Computed values

TaZr2MnO8 (C2/m, #12) by r2SCAN+U → elastic constant (C11) 406 GPa, elastic constant (C12) 22.4 GPa, elastic constant (C13) 111 GPa, elastic constant (C22) 412 GPa, elastic constant (C23) 180 GPa, elastic constant (C33) 401 GPa
IrRhTi4 (C2/m, #12) by r²SCAN → elastic constant (C11) 277 GPa, elastic constant (C12) 128 GPa, elastic constant (C13) 118 GPa, elastic constant (C22) 325 GPa, elastic constant (C23) 117 GPa, elastic constant (C33) 329 GPa
Sc6PdCu5 (Cmmm) by r²SCAN → elastic constant (C11) 158 GPa, elastic constant (C12) 66.5 GPa, elastic constant (C13) 74.4 GPa, elastic constant (C22) 159 GPa, elastic constant (C23) 74.1 GPa, elastic constant (C33) 150 GPa
InYb2 (Pnma, #62) by r²SCAN → elastic constant (C44) 28.1 GPa, elastic constant (C55) 15.5 GPa, elastic constant (C66) 21.4 GPa
Be2Si2As3P (C2, #5) by r²SCAN → elastic constant (C44) 80.8 GPa, elastic constant (C55) 61.5 GPa, elastic constant (C66) 81.2 GPa, elastic constant (C15) -14.9 GPa, elastic constant (C25) 0.8 GPa, elastic constant (C35) 15.1 GPa
IrLaGeSi (Cmcm, #63) by r²SCAN → elastic constant (C11) 176 GPa, elastic constant (C12) 76.9 GPa, elastic constant (C13) 79.6 GPa, elastic constant (C22) 214 GPa, elastic constant (C23) 98.6 GPa, elastic constant (C33) 189 GPa
GaCr2V6 (C2/m, #12) by r²SCAN → elastic constant (C11) 211 GPa, elastic constant (C12) 103 GPa, elastic constant (C13) 73.9 GPa, elastic constant (C22) 218 GPa, elastic constant (C23) 70.0 GPa, elastic constant (C33) 186 GPa
Mo2W2Nb3 (P-1, #2) by r²SCAN → elastic constant (C11) 320 GPa, elastic constant (C12) 197 GPa, elastic constant (C13) 199 GPa, elastic constant (C22) 364 GPa, elastic constant (C23) 168 GPa, elastic constant (C33) 359 GPa
Co(C2H8N2)(C2O4) (P-1, #2) by r2SCAN+rVV10 → elastic constant (C45) -3.4 GPa, elastic constant (C46) 4.8 GPa, elastic constant (C56) -8.3 GPa
Y6Pt2C (P21/c) by r²SCAN → elastic constant (C44) 35.0 GPa, elastic constant (C55) 21.9 GPa, elastic constant (C66) 29.9 GPa, elastic constant (C15) -4.0 GPa, elastic constant (C25) -2.2 GPa, elastic constant (C35) -5.7 GPa
ScPtAl5 (P4/mmm) by r²SCAN → elastic constant (C11) 231 GPa, elastic constant (C12) 27.5 GPa, elastic constant (C13) 70.0 GPa, elastic constant (C33) 198 GPa, elastic constant (C44) 63.4 GPa, elastic constant (C66) 53.3 GPa
AgTlSe (Pnma, #62) by r²SCAN → elastic constant (C44) 21.9 GPa, elastic constant (C55) 14.0 GPa, elastic constant (C66) 13.8 GPa